NV⁻ in diamond / VASP (HSE06) / zero-field splitting D 3344 MHz / rhombic splitting E 0.751 MHz / contact coupling a of ¹³C at C1 116 MHz / dipolar coupling b of ¹³C at C1 28.2 MHz
NV⁻ in 3C-SiC with cap Ge and back Sn at (−1, −1, +0.5)% strain / VASP (PBE) / zero-field splitting D 1579 MHz / contact coupling a of ¹³C at C1 69.7 MHz / dipolar coupling b of ¹³C at C1 21.6 MHz